DFT results

compound, space group, system, functional, remark, result
NbV3O8, Pm, "neutral O vacancy defect (Va_O) (site 8 of 8), periodic cell with 24 atoms", HISS, -, net spin moment of the cell 8 μB; largest spin moment on one atom 1.524 μB
YInGeS4, P21, "substitutional Cl impurity at the S site (Cl_S) (site 1 of 4), substitution level 1/16", LAK, -, net spin moment of the cell 1 μB; largest spin moment on one atom 0.292 μB
Cs3IrF6, C2/m, "neutral O interstitial, 30-atom cell", DFT-PBEsol, -, net spin moment of the cell 2 μB
Al2MnWO8, Cmmm, "substitutional Ga impurity at the Al site (Ga_Al), substitution level 1/4", DFT-PBEsol, -, net spin moment of the cell 6 μB; largest spin moment on one atom 2.464 μB
ilmenite-type ZnSiO3, -, "substitutional Ga impurity at the Zn site (Ga_Zn), substitution level 1/8", DFT-r2SCAN, -, net spin moment of the cell 1 μB
SrGeV2O8, P-3, "neutral antisite Ge on the vanadium sublattice (Ge_V), periodic cell with 36 atoms", LDA+U, -, net spin moment of the cell 1 μB; largest spin moment on one atom 0.436 μB
Lu2SiO5, P21/c, "W substituting for Lu (site 2 of 2), 1 in 8", DFT-r2SCAN, -, net spin moment of the cell 3 μB
FeGe5N6O3, P1, closely spaced impurity pair, DFT-PBEsol, -, net spin moment of the cell 8 μB; largest spin moment on one atom 2.920 μB; interaction energy of the pair (negative for attraction) -0.398 eV
BaSr2S3, P-3m1, "neutral Ba vacancy defect (v_Ba), periodic cell with 24 atoms", DFT-PBEsol, "doubtful: the moment doesn't fit the electron count, so bands are partly filled on this k-mesh", net spin moment of the cell 1.661 μB; largest spin moment on one atom 0.180 μB
Sr2CoZnO2Se2, Cm, "neutral Se vacancy defect (v_Se) (next to 3 Co), periodic cell with 32 atoms", DFT-HSE06, -, net spin moment of the cell 0.000 μB; largest spin moment on one atom 2.401 μB
rock-salt PbTe, Fm-3m, "Ta substituting for Pb, 1 in 16", DFT-PBEsol, "doubtful: the moment doesn't fit the electron count, so bands are partly filled on this k-mesh", net spin moment of the cell 2 μB; largest spin moment on one atom 1.088 μB
IrRh2Ni5, I4/mmm, "substitutional In impurity at the Ir site (In_Ir), substitution level 1/4", DFT-r2SCAN, doubtful, net spin moment of the cell 23.73 μB